DFT results

| Formula | Space group | System | Theory | Result |
|---|---|---|---|---|
| Ga1 O8 V3 | Cm, monoclinic | -2.4% uniaxial strain along [010] | DFT-r2SCAN | largest spin moment on one atom 0.753 μB; energy relative to the unstrained cell 4.861 meV/atom; uniaxial stress, positive in tension -5.826 GPa |
| Zn5NiO6 | C2/m | +4.5% shear strain between [100] and [010] | DFT-HSE06 | largest spin moment on one atom 1.732 μB; energy relative to the unstrained cell 5.179 meV/atom; shear stress 3.816 GPa |
| Ba2CrVSO5 | I4mm | on the lattice of Ba2CrNbSO5 | DFT-r2SCAN | largest spin moment on one atom 2.672 μB |
| Ba1 Co1 O2 | Cmcm, orthorhombic | - | DFT-HSE06 | largest spin moment on one atom 0.944 μB |
| Ag3 Dy1 Ga2 | P6/mmm, hexagonal | on the lattice of DyCu3Ga2 | DFT-HSE06 | largest spin moment on one atom 4.544 μB |
| Ir1 O4 Rb4 | C2/m, monoclinic | - | DFT-PBEsol | largest spin moment on one atom 1.273 μB |
| O5 Pr2 S2 Sn2 | I4/mmm, tetragonal | - | MS0 | largest spin moment on one atom 1.877 μB |
| F6 Mn1 Zn1 | R-3, rhombohedral | - | PBEsol+U+SOC | largest spin moment on one atom 2.957 μB; largest orbital moment on one atom, in size 0.027 μB |